Computed values

Crystal; Symmetry; Theory; Result
Na3TeCl7; Cm, monoclinic; r2SCAN + spin-orbit coupling; "spin splitting of the valence band 6 meV; conduction-electron spin splitting 26 meV; k-linear conduction-band spin-splitting coefficient 0.24 eV Å"
ZnAs2F8; C2/c, monoclinic; r2SCAN + spin-orbit coupling; "spin splitting of the valence band 0.00 meV; VB spin-splitting coefficient α 0.00 eV Å; conduction-electron spin splitting 0.00 meV; k-linear conduction-band spin-splitting coefficient 0.00 eV Å"
LiPb2InBr6; R3, rhombohedral; r2SCAN + spin-orbit coupling; "spin splitting of the valence band 12 meV; VB spin-splitting coefficient α 0.06 eV Å; conduction-electron spin splitting 160 meV; k-linear conduction-band spin-splitting coefficient 1.1 eV Å"
C8H5BrN2S; P-1; r2SCAN + spin-orbit coupling; "spin splitting of the valence band 0.00 meV; VB spin-splitting coefficient α 0.00 eV Å; conduction-electron spin splitting 0.00 meV; k-linear conduction-band spin-splitting coefficient 0.00 eV Å"